Computed values

| Formula | Symmetry | System | Functional | Remark | E_vac − E_F [eV] |
|---|---|---|---|---|---|
| Mo5Nb4W | P4/mmm | (110) surface plane, 6.8 Å slab | r²SCAN+SOC | - | 4.62 |
| La2PdPt | - | (11-20)-oriented slab, around 8 Å thick, {110} surface in the parent cubic setting, substitutional Lu on the outermost La sites | GGA-PBEsol | - | 3.90 |
| In8Mg | - | (001)-oriented slab, thickness: approx. 10 Å | r2SCAN meta-GGA | - | 3.99 |
| Sc6Au5Ag | Cmmm | (010) surface, 21.5 Å film | r2SCAN meta-GGA | - | 3.68 |
| Hf6In2N | P-3m1 | (0001) surface plane, 10.2 Å slab | GGA-PBEsol | - | 4.35 |
| Al2Ir2NiRu3 | - | (110)-oriented slab, film thickness ~8 Å, plane indexed on the ordered lattice, Ti replacing the outermost Al atoms | HSE06 hybrid DFT | - | 4.91 |
| Al3Zn | - | (110)-oriented slab, around 8 Å thick, {100} surface in the parent cubic setting, substitutional Cd on the outermost Al sites | HSE06 hybrid DFT | - | 4.20 |
| Au6In2Sn | C2/m | (100) surface plane, 8.7 Å slab | HSE06 hybrid DFT | - | 4.41 |
| HfS2Se2V | - | neutral v_V in a sheet, simulation box of 36 atoms | HSE12 | doubtful: this k-mesh is coarse for a metal | 6.14 |
| AuBa2Cu | R3m | (11-20) surface plane, 11.4 Å slab | DFT-LDA | - | 2.83 |
| GaTiZnZr | I-4m2 | (100) surface plane, 6.2 Å slab | vdW-DF2 | - | 4.10 |
| HfGe | Cmcm | (010) surface, 10.0 Å film | r2SCAN meta-GGA | - | 3.78 |
| MnN3SrZr | P21/m | (001) surface plane, 14.6 Å slab | r2SCAN meta-GGA | doubtful | 2.54 |
| PdAuAgCu | P4mm | (110) surface, 8.1 Å film | r2SCAN meta-GGA | - | 4.70 |
| Ag8Au2In | C2/m | (110) surface plane, 7.9 Å slab | r²SCAN+rVV10+SOC | - | 4.29 |
| L12 Ir3Ta | - | (311) surface plane, 7.0 Å slab | MS-PBEl | - | 4.64 |
| C2OTi6 | P42/mnm | (001) surface plane, 13.7 Å slab | r²SCAN+D3(BJ)-ATM | - | 3.18 |
| IrB | - | (100) film, about 8 Å thick, with Co for the outermost Ir | HSE03 | doubtful | 4.69 |
| MgPd2Sr | R-3m | (11-20) surface plane, 13.5 Å slab | r2SCAN meta-GGA | - | 3.46 |
| V4WIr5 | P4/mmm | (110) surface, 5.8 Å film | HISS | - | 4.95 |
| YFe4Ge2 | P42/mnm | (100) surface, 3.6 Å film | HSE06 hybrid DFT | doubtful | 4.32 |
| NbRu3 | P63/mmc | (0001) surface, 4.3 Å film | rMS-RPBEl | - | 4.49 |
| B2Ru | - | (110)-oriented slab, thickness ~7 Å, Al replacing the outermost B atoms | HSE06 hybrid DFT | - | 3.77 |
| AgAlLaY | F-43m | (110) surface plane, 5.2 Å slab | GGA-PBEsol | - | 3.08 |